Calculated properties

Cs2KSr2Cl7 (cesium potassium strontium chloride) (I4/mmm) / r2SCAN+rVV10 / volume: 37 Å³ per atom
Lu11Y5O24 (lutetium yttrium oxide) (P1) / r2SCAN / mean Bader basin volume (Lu): 12.3 Å³ / mean Bader basin volume (Y): 12.8 Å³ / mean Bader basin volume (O): 15.4 Å³
Ni4GaGe3 (Cm) / r2SCAN / states at the Fermi level: 0.44 per eV per atom
Y3Rh2Ir (P-3m1) / r2SCAN / volume: 20 Å³ per atom
SrCuScS3 (Cmcm) / r2SCAN / distance to the next valence band: 0.06 eV
Sc2Nb2C3 (C2/m) / r2SCAN / mean Bader charge (Sc): 1.55 e / mean Bader charge (Nb): 1.39 e / mean Bader charge (C): -1.96 e
intermetallic MnRh2Cu (P4/mmm) / r2SCAN / interband ε2 (0.5 eV): 90 / interband ε2 (0.75 eV): 53 / interband ε2 (1 eV): 44 / interband ε2 (1.25 eV): 34 / interband ε2 (1.5 eV): 25 / interband ε2 (2 eV): 28
Rb2CuCl7 (rubidium copper chloride) (I4/mmm) / r2SCAN+rVV10 / mean Bader basin volume (Rb): 29.9 Å³ / mean Bader basin volume (Cu): 10.0 Å³ / mean Bader basin volume (Cl): 28.7 Å³
Ti3FeAl3Si2 (P-62m) / r2SCAN / field gradient Vzz (Al): -1.87 ×10²¹ V/m² / field gradient's asymmetry (Al): 0.23 / quadrupole coupling size (Al): 6.64 MHz / highest NQR line (Al): 1.97 MHz / field gradient Vzz (Si): -0.89 ×10²¹ V/m² / field gradient's asymmetry (Si): 0.00
C11H10CuN4O5 (P-1) / HSE06 / sizes of the largest moments within atomic spheres (Cu): 0.73 μB
KPuBr5 (potassium plutonium bromide) (C2/c) / r2SCAN+rVV10 / distance to the next valence band of its spin: 0.00 eV
Na3PaZr2Se6 (sodium protactinium zirconium selenide) (P-1) / r2SCAN / energy of formation: -1.5 eV per atom
LaRbPo2 (R-3m) / HSE06 / calculated band gap: 1.9 eV
intermetallic Co2Pd (P-3m1) / r2SCAN / volume: 12 Å³ per atom
PbTl2SiO4 (Pmn21) / r2SCAN+rVV10 / mean Bader charge (Tl): 0.69 e / mean Bader charge (Pb): 1.35 e / mean Bader charge (Si): 3.29 e / mean Bader charge (O): -1.50 e
Y6PtSe3S2 (C2/m) / r2SCAN / interband ε2 (0.5 eV): 61 / interband ε2 (0.75 eV): 35 / interband ε2 (1 eV): 27 / interband ε2 (1.25 eV): 16 / interband ε2 (1.5 eV): 9.0 / interband ε2 (2 eV): 6.4